Computed values

[r2SCAN+rVV10] Cs3Ba2TaO6 (C2/m): shear modulus = 31 GPa, Young's modulus = 81 GPa
[r2SCAN+rVV10] LiBaGaN2 (P2_1/c): shear modulus = 44 GPa, Young's modulus = 113 GPa
[r²SCAN] Co3BeSi2 (Cmmm): shear modulus = 119 GPa, Young's modulus = 306 GPa
[r²SCAN] Hf5Si3N (P6_3/mcm): shear modulus = 121 GPa, Young's modulus = 295 GPa